DFT results

Task: estimate the DFT (PBEsol) result for ZrOs2 (space group P63/mmc).
Answer: density of states within about 0.4 eV of the Fermi energy 0.889 states/eV per atom

Task: estimate the r2SCAN meta-GGA result for CdZn2S3 (space group P3m1) (-3.6% uniaxial strain along [1-100], other dimensions held).
Answer: electron effective mass m* 0.19 m_e

Q: What does PBE+SOC give for WGeSi (space group I4mm) (remark: doubtful: it includes the strain energy of another functional's geometry)?
A: The formation energy from the elements is -0.1 eV per atom.

Task: estimate the GLLB-SC result for AlBN2 (space group Amm2) (at 3 GPa).
Answer: electron effective mass m* 0.49 m_e